First-principles data

rev-vdW-DF2//r²SCAN+rVV10 run on Cl2 on non-crystalline Si3N4 with surface densities of 4.3 NH2 and 4.3 NH per nm², molecular adsorbate, areal density 0.86 nm⁻² (remark: not checked against measurements; one small patch, and a learned potential made the glass; the surface is metastable, as it has a lower form) finished: adsorption energy (negative if bound) = -1.05 eV